DFT results

Formula, System, Functional, Remark, Result
interstitial H near the interface of amorphous SiO2 on monolayer MoS2, "0.4 Å into the monolayer MoS2 from interface 2, bonded to 1 O at charge +1, bonded to 1 S at charge -1", r2SCAN+rVV10, one site in one model; includes a wider rearrangement of the stack; the same calculation in HSE06 missed its lab check, effective correlation energy U (charge 0) -0.15 eV
an O vacancy near the interface of SiO2 on Si(110), "2.6 Å into the amorphous SiO2 from interface 2, at a site bonded to 2 Si", TASK, one site in one model; the carrier is trapped on other atoms nearby; its rebonding leaves an atom further out short of a bond; the same calculation in HSE06 missed its lab check, effective correlation energy U (charge +1) -1.38 eV
interstitial oxygen near the interface between amorphous HfO2 and monolayer MoS2, "5.5 Å into the amorphous HfO2 from interface 1, bonded to 1 Hf + 1 O at charge +1, bonded to 3 Hf at charge -2", TASK, one site in one model; includes a wider rearrangement of the stack; the defect moves or rebonds away from this site; its depth differs with its charge; the same calculation in HSE06 missed its lab check, effective correlation energy U (charge 0) 1.04 eV; effective correlation energy U (charge -1) -0.31 eV
interstitial H in the Al2O3/Ge(001) interface region, "6.8 Å into the Ge from interface 2, the lower (001) face of Ge against Al2O3, bonded to 2 Ge at charge +1, bonded to 1 Ge at charge -1", DFT-r2SCAN, one site in one model; not converged with the cell's size; the same calculation in HSE06 missed its lab check, effective correlation energy U (charge 0) -0.01 eV
As vacancy near the Al2O3/GaAs(001) interface with As termination, "6.5 Å into the GaAs from interface 1, the upper As-terminated (001) face of GaAs against Al2O3, at a site bonded to 4 Ga", DFT-HSE06, one site in one model; not converged with the cell's size; this method missed its lab check, effective correlation energy U (charge 0) -0.11 eV
near-interfacial H_i defect in the SiO2-on-4H-SiC(11-20) structure, "2.2 Å into the amorphous SiO2 from interface 1, bonded to 1 O at charge +1, bonded to 1 O at charge -1", DFT-HSE06, "one site in one model; includes a wider rearrangement of the stack; the defect moves or rebonds away from this site; the H stays a proton, with its electrons on the stack's own atoms; its depth differs with its charge; this method missed its lab check", effective correlation energy U (charge 0) -1.74 eV
In interstitial near the amorphous Al2O3/amorphous InGa3Zn2O8 interface, "5.7 Å into the amorphous InGa3Zn2O8 from interface 2, bonded to 6 O at charge +3, bonded to 1 In + 3 O at charge +1", HISS, one site in one model; not converged with the cell's size; the same calculation in HSE06 missed its lab check, effective correlation energy U (charge +2) -1.57 eV
In vacancy near the HfO2/InAs(001) interface with In termination, "6.7 Å into the InAs from interface 2, the lower cation-terminated (001) face of InAs against HfO2, at a site bonded to 4 As", DFT-HSE06, one site in one model; the defect moves or rebonds away from this site; this method missed its lab check, effective correlation energy U (charge +2) -0.88 eV; effective correlation energy U (charge +1) 1.14 eV
single Si vacancy in the near-interface region of Al2O3 on (001)-oriented Si, "0.4 Å into the Si from interface 2, the lower (001) face of Si against Al2O3, at a site bonded to 2 O + 2 Si", DFT-r2SCAN, one site in one model; includes a wider rearrangement of the stack; not converged with the cell's size; the same calculation in HSE06 missed its lab check, effective correlation energy U (charge -1) 0.40 eV
interstitial H near the amorphous SiO2/β-Ga2O3(010) interface, "1.6 Å into the amorphous SiO2 from interface 2, bonded to 1 O at charge +1, bonded to 1 Ga at charge -1", DFT-r2SCAN, "one site in one model; includes a wider rearrangement of the stack; the H stays a proton, with its electrons on the stack's own atoms; its depth differs with its charge; the same calculation in HSE06 missed its lab check", effective correlation energy U (charge 0) -2.02 eV
vacant O site near the interface of the HfO2/SiO2 stack on the (110) face of Si, "0.2 Å into the amorphous SiO2 from interface 1, the upper (110) face of Si against SiO2, at a site bonded to 2 Si", TASK, one site in one model; not converged with the cell's size; the same calculation in HSE06 missed its lab check, effective correlation energy U (charge +1) -2.70 eV; effective correlation energy U (charge -1) -2.03 eV
H interstitial near the amorphous La2O3/amorphous SiO2 interface, "5.3 Å into the amorphous La2O3 from interface 2, bonded to 1 O at charge +1, bonded to 3 La at charge -1", TASK, "one site in one model; the H stays a proton, with its electrons on the stack's own atoms; not converged with the cell's size; the same calculation in HSE06 missed its lab check", effective correlation energy U (charge 0) -2.77 eV
N on O's site near the interface of monoclinic HfO2(001) on amorphous SiO2, "0.5 Å into the monoclinic HfO2 from interface 2, at a site bonded to 2 Hf + 1 Si", DFT-HSE06, one site in one model; involves a charge at which the stack's own anions bond to each other; this method missed its lab check, effective correlation energy U (charge +1) 0.10 eV; effective correlation energy U (charge 0) 1.10 eV
a Ge vacancy near the interface of SiO2 on Si0.75Ge0.25(110) strained to Si, "8.7 Å into the Si0.75Ge0.25 from interface 1, at a site bonded to 2 Ge + 2 Si", DFT-r2SCAN, one site in one model; the same calculation in HSE06 missed its lab check, effective correlation energy U (charge +1) 0.21 eV; effective correlation energy U (charge 0) 0.50 eV; effective correlation energy U (charge -1) 0.39 eV; effective correlation energy U (charge -2) 0.29 eV; effective correlation energy U (charge -3) 0.34 eV
interstitial oxygen in low-density amorphous InGaZnO4 (5.53 g/cm³), "at a site where it rests at charge 0 as a peroxide ion, with O bonded to Zn at 2.00 Å, Ga at 2.05 Å, In at 2.38 Å, and O bonded to Zn at 1.97 Å, Zn at 2.11 Å", HISS, "a learned potential made the glass; not checked against measurements, and a related check on crystals missed; a single hole may be bound too weakly; one site in one model; includes a lasting rearrangement of the glass", effective correlation energy U -0.47 eV
interstitial C near the interface of amorphous HfO2 on amorphous InGaZn4O7, "0.4 Å into the amorphous HfO2 from interface 2, bonded to 3 O at charge +4, bonded to 2 O + 1 Zn at charge +2", HISS, one site in one model; not converged with the cell's size; its depth differs with its charge; the same calculation in HSE06 missed its lab check, effective correlation energy U (charge +3) -2.05 eV